When the etch step (*Si)3Si(OH) + HF(g) → (*Si)2SiF(OH) + *SiH (HF breaking the Si-Si back bond) on Si(111), with one H on each top Si atom (1.15 nm² cell) is calculated with r2SCAN+rVV10 (remark: not checked against measurements), the E_ads of the reactant (negative if bound) is -0.44 eV and the E_rxn (product minus isolated reactants) is -0.56 eV.